DFT results

## monoclinic hafnium(IV) oxide (P21/c, No. 14), complex formed by a zirconium atom occupying a hafnium lattice site and a nitrogen atom occupying an oxygen lattice site, charge 0, spin 1/2, on the O site with 3 Hf at a mean 2.08 Å, about C1 symmetry, nucleus: Hf with 6 O at 2.06 to 2.26 Å and 1 N at 2.11 Å, 2.11 Å from the atom with the most spin
r2SCAN on HSE06 geometries results
remark: this charge is never the stable one
net unpaired spin inside the atomic Voronoi polyhedron: 0.003 electrons

## 4H-carborundum (P63mc, No. 186), complex formed by a phosphorus atom occupying a carbon lattice site and a magnesium atom occupying a silicon lattice site, 4H polytype, charge +2, spin 3/2, on the quasi-cubic site of C and the quasi-cubic site of Si, about C3v symmetry, nucleus: C with 4 Si at 1.87 to 1.90 Å, 2.85 Å from the atom with the most spin, mean of 6 alike
r2SCAN on HSE06 geometries results
net unpaired spin inside the atomic Voronoi polyhedron: 0.066 electrons